Q: What does r²SCAN give for ScPtGa (Pnma) (remark: not checked against measurements)?
A: The Ga s contribution to the projected density of states at the Fermi level is 2 % and the Ga p contribution to the projected density of states at the Fermi level is 30 %.